DFT results

rev-vdW-DF2 run on CH2C(CH2)N adsorbed on η2-CuAl(001) terminated by Al and Cu (axes b < c < a) finished: net atoms-in-molecules (AIM) charge of the adsorbate = -2.05 e, ΔWF on adsorption, 1.23 nm² per adsorbate = 0.07 eV, highest harmonic vibrational frequency of the adsorbate = 3045 cm-1
r²SCAN run on rhombohedral LaAlO3, complex of a Mg-for-Al substitution and a N-for-O substitution, charge +4, C1 symmetry, local vibrational mode: the 4th highest of 4 found about its light atoms, mostly of atoms other than the defect's N and Mg (remark: its lab check passed, but had no case like this; may lie within the host's longitudinal optical band) finished: ²⁴Mg → ²⁶Mg isotope shift of the harmonic frequency (defect Mg atom substituted) = -1.5 cm-1
r2SCAN+rVV10//rev-vdW-DF2 run on H abstraction from HCOOH* forming HCOO* and H* on Rh(111) functionalized with 1.9 acac per nm², 1.57 nm² cell, acac: acetylacetonate (remark: the same calculation in rev-vdW-DF2 missed its lab check on clean surfaces' barriers; the slab's lower magnetic state isn't used; the clean surface's value is doubtful; the clean surface's cell may differ in width) finished: coverage-induced shift of the transition-state energy from its clean-surface value, both relative to the gas phase = -0.21 eV
ωB97M-V/SMD//B3LYP-D4 with no outer waters run on aqueous-phase [Ir(C2H8N2)(H2O)4]3+, octahedral, singlet, ligand bound by 2 amine N; ligand, in any protonation state: ethylenediamine finished: E_HOMO = -10.467 eV, ε_LUMO (orbital may be diffuse) = 0.317 eV, implicit solvation energy = -1866.6 kJ/mol, dipole moment in the center-of-mass frame = 4.69 D
r²SCAN run on sinoite (Si2N2O), antisite O on the N sublattice, spin magnetic moments of 0 and 1 μB in charge states +1 and 0, respectively (remark: one charge is never the lowest (negative U); one vibration describes it poorly; such values missed their lab check) finished: dimensionless Huang–Rhys coupling constant S for the defect relaxing in charge state +1 from its charge 0 geometry = 47, effective phonon frequency ħΩ for charge state +1 in the +1/0 configuration coordinate diagram = 59 meV, effective phonon frequency ħΩ for charge state 0 in the +1/0 configuration coordinate diagram = 45 meV, free-to-bound emission linewidth at 0 K (hole capture in charge state 0) = 0.60 eV
HISS run on Al vacancy close to the Si3N4/Al0.25Ga0.75N interface for the two polar orientations of Al0.25Ga0.75N, Al0.25Ga0.75N side of interface 2, the N-face (000-1) of Al0.25Ga0.75N facing Si3N4, 3.9 Å in, 4 N neighbours (remark: one site in one model; the defect moves or rebonds away from this site; the same calculation in HSE06 missed its lab check) finished: effective electron correlation energy, U_eff, of the defect in charge state +2 = -0.55 eV, effective electron correlation energy, U_eff, of the defect in charge state +1 = 0.54 eV
HSE06 on r2SCAN geometries run on amorphous 5:1:3 indium-gallium-zinc oxide, O atom (bonded to 2 In and 2 Zn; 3.25 Å from the defect) at an O vacancy holding one H (charge +1; as H on metal; the missing O was bonded to 1 In, 1 Ga and 1 Zn; nearest metals Ga at 1.7 Å, Zn at 1.8 Å, In at 2.3 Å, Zn at 3.4 Å and In at 3.5 Å) (remark: such values missed their lab check; a learned potential made the glass) finished: ¹⁷O C_Q = -1.58 MHz
r²SCAN run on single Fe atom inserted into an amorphous SiN:H network with 20 at.% H, charge +2 e, most stable site in each amorphous cell, cell-averaged (remark: the glass is a bond-switching model; the guest binds to a flaw of the glass in some cells) finished: net Bader charge of Fe = 1.25 e, total spin magnetic moment = 4 μ_B
transition-state theory on RPBE//r2SCAN+rVV10 run on α-quartz SiO2(10-10) with 7.6 × 10¹⁴ vicinal silanols cm⁻², etch step (*O)3Si(OH) + HF(g) + H2O(g) → (*O)3SiF + H2O(g) + H2O(g) (HF replacing OH, with H2O as the proton's relay), 1.31 nm² slab model (remark: r2SCAN+rVV10 missed its lab check on barriers; the saddle may be that of another motion) finished: decadic logarithm of the barrier-crossing rate constant in s⁻¹ from the adsorbed state at 25 °C = -12.7, decadic logarithm of the barrier-crossing rate constant in s⁻¹ from the adsorbed state at 250 °C = -1.5, decadic logarithm of the barrier-crossing rate constant in s⁻¹ from the adsorbed state at 600 °C = 4.5
PBEsol on HSE06 geometries run on alpha-Al2O3 (space group R-3c), La on Al's site next to interstitial Cu, charge 0, spin 1/2, about C1 symmetry, nucleus: Al with 5 O at 1.81 to 1.99 Å and 1 Cu at 2.17 Å, 2.17 Å from the atom with the most spin (remark: this charge is never the stable one) finished: ²⁷Al quadrupolar coupling constant = -10.8 MHz, ∫(ρ↑ − ρ↓) dV over the atom's Voronoi cell = 0.150 electrons
DD-PBE0 on HSE06 geometries run on 4H-SiC, complex of a Be-for-Si substitution and a Ge-for-Si substitution, 4H polytype, charge -1, spin 1/2, on the hexagonal site of Si and the hexagonal site of Si, about C1 symmetry, nucleus: Si with 4 C at 1.86 to 1.90 Å, 1.86 Å from the atom with the most spin finished: ∫(ρ↑ − ρ↓) dV over the atom's Voronoi cell = 0.008 electrons
HISS + one-dimensional multiphonon theory with HSE06 coupling run on wurtzite AlN (space group P63mc), Sc on Al's site next to interstitial H, net spin 0 μB at charge +1 and 1 μB at charge 0, in a metastable form at charge +1 (remark: one charge is never the lowest (negative U); one vibration describes it poorly; depends on where the coupling is taken; such values missed their lab check badly, and real capture can be far faster) finished: direct multiphonon-emission cross section for valence-band hole capture at 300 K, q = 0 = 3.4e-16 cm²